Compound	Case	Theory	¹³C Fermi contact term a [MHz]	Dipolar ¹³C hyperfine coupling constant T (A∥ = a_iso + 2T) [MHz]	Local spin population from Voronoi analysis [electrons]
3C-SiC	B substituting for C, 3C polytype, charge 0, spin 1/2, about C1 symmetry, nucleus: C with 4 Si at 1.88 to 1.90 Å, 3.14 Å from the atom with the most spin	PBEsol on HSE06 geometries	6.56	5.06	0.047